compound & symmetry & method & bulk modulus B$_{0}$ [GPa] \\
\hline
Zn4Ge3Se10 & I-42d & r²SCAN+rVV10 & 46 \\
alpha-cadmium diphosphide & - & r²SCAN+rVV10 & 65 \\
AgGaGeSiAs$_{4}$ & I$\bar{4}$, tetragonal & r²SCAN & 70 \\
Pb$_{25}$Mg$_{7}$Se$_{8}$S$_{24}$ & R3m, rhombohedral & r²SCAN+rVV10 & 58 \\
Mg4HgCd3Zn4As8 & I41 & r²SCAN & 54 \\
In$_{2}$MoO$_{6}$ & P321, trigonal & r²SCAN & 163 \\
CuTa2O6 & P21/c & r²SCAN+U & 189 \\
CaBC$_{5}$ & Amm2, orthorhombic & PBEsol & 152 \\
Bi$_{2}$O(SeO$_{4}$)$_{2}$ & P$\bar{1}$, triclinic & r²SCAN & 37 \\
Sc2Ti2O7 & Cm & r²SCAN & 165 \\
Mg$_{5}$Al$_{6}$O$_{14}$ & P$\bar{1}$, triclinic & r²SCAN & 188 \\
BaAl2Sb4 & C2/m & r²SCAN+rVV10 & 24 \\
digallium pentatelluride & C2/m, monoclinic & r²SCAN+rVV10 & 21 \\
WRuSi & Pnma, orthorhombic & r²SCAN & 291 \\
In2Sb3O10 & P-421m & PBEsol & 176 \\
CaAsPO6 & P-6c2 & r²SCAN & 148 \\
FeCo$_{3}$Be$_{4}$ & Im$\bar{3}$m, cubic & r²SCAN & 195 \\
KTl$_{15}$Bi$_{4}$ & P4/mmm, tetragonal & r²SCAN+rVV10 & 32 \\
LaFe$_{3}$IrSb$_{12}$ & R$\bar{3}$, rhombohedral & r²SCAN & 99 \\
MgPd$_{3}$O$_{7}$ & R$\bar{3}$, rhombohedral & r²SCAN & 96 \\
TaWReBe & F$\bar{4}$3m, cubic & r²SCAN & 243 \\
PdSi$_{3}$P$_{4}$ & I$\bar{4}$2m, tetragonal & r²SCAN & 110 \\
palladium triphosphide & Im$\bar{3}$, cubic & PBEsol & 125 \\
Ga$_{3}$Mo$_{4}$Se$_{10}$S & P3, trigonal & r²SCAN+rVV10 & 41 \\